{"compound": "Ba1 Hf1 O6 Sc2", "space_group": "No. 26", "method": "r2SCAN+D3(BJ)", "mean electronic dielectric constant ε_∞": 4.557, "orientationally averaged refractive index in the long-wavelength limit": 2.135}
{"compound": "As1 Ca1 Pt1 (11-20) surface", "space_group": "No. 187", "system": "4.2 Å thick layer", "method": "SG4", "electronic density of states near the Fermi level (within about 0.2 eV) [states/eV per atom]": 0.502}
{"compound": "Cu1 Fe2 Rh3", "space_group": "No. 164", "method": "r²SCAN", "lowest ω_opt(Γ) (< 0 if imaginary) [cm⁻¹]": 81.41}
{"compound": "Cu1 Sc1 Y1", "space_group": "No. 129", "system": "Y(Sc) (q = 0) center, supercell size: 24 atoms, reference: pure elements", "method": "r²SCAN", "formation energy [eV]": 0.37}
{"compound": "HfCoSi", "space_group": "I4/mmm", "system": "(100) surface, 5.5 Å film", "method": "mBEEF", "calculated band gap [eV]": 0.00}
{"compound": "tetragonal spinel ZnV2O4", "system": "Sn(V) center, 1 out of 8", "method": "optB86b-vdW", "electronic density of states near the Fermi level (within about 0.4 eV) [states/eV per atom]": 0.507, "spin polarisation near the Fermi level [%]": -3.16, "cell spin magnetic moment [μB]": 1.704, "highest spin magnetic moment among all atomic sites [μB]": 1.899}
{"compound": "CoRhPtAl4", "space_group": "C2/m", "method": "HSE06", "volume [Å³ per atom]": 14.0}
{"compound": "Pd9Cu2Bi", "space_group": "P4/mmm", "system": "Au substituting for Pd (site 2 of 4), 1 in 18", "method": "r²SCAN", "electronic density of states near the Fermi level (within about 0.4 eV) [states/eV per atom]": 0.752}
{"compound": "O9 Sc1 Sr3 Ta2", "space_group": "No. 164", "system": "Sc(Sr) (q = 0) center (site 2 of 2), supercell size: 30 atoms, reference: pure elements", "method": "r²SCAN", "formation energy [eV]": 2.47}
{"compound": "LaCu2SnSb", "system": "(110) film, about 9 Å thick ({100} on the underlying tetragonal axes), with Zn for the outermost Cu", "method": "r²SCAN", "electronic density of states near the Fermi level (within about 0.2 eV) [states/eV per atom]": 0.217}
{"compound": "Rb2 S4 Sc1 Y1 (11-20) surface", "space_group": "No. 164", "system": "5.9 Å thick layer", "method": "r2SCAN+D3(BJ)-ATM", "calculated band gap [eV]": 1.84}
{"compound": "SrRhO6At", "space_group": "P312", "system": "(11-20) surface, 5.4 Å film", "method": "SCAN", "valence band maximum below the vacuum level [eV]": 5.48}
{"compound": "Si2 Ta1 Zr3 (110) surface", "space_group": "No. 42", "system": "9.0 Å thick layer", "method": "rMS-RPBEl", "electronic density of states near the Fermi level (within about 0.2 eV) [states/eV per atom]": 0.801}
{"compound": "B2 Co1 Cr2 (101) surface", "space_group": "No. 127", "system": "9.1 Å thick layer", "method": "r2SCAN+rVV10", "electronic density of states near the Fermi level (within about 0.2 eV) [states/eV per atom]": 0.536, "spin polarisation near the Fermi level [%]": 47.26, "highest spin magnetic moment among all atomic sites [μB]": 3.083}
{"compound": "Co2 Si2 Zr1", "space_group": "No. 139", "system": "Na(Zr) center, 1 out of 5", "method": "PBEsol+DMFT", "largest screened d-shell local moment in the paramagnetic phase [μB]": 0.094, "largest instantaneous d-electron local moment [μB]": 1.355}
{"compound": "As1 Ti2", "space_group": "No. 62", "system": "Sn(As) center, 1 out of 8", "method": "LDA", "electronic density of states near the Fermi level (within about 0.4 eV) [states/eV per atom]": 0.906}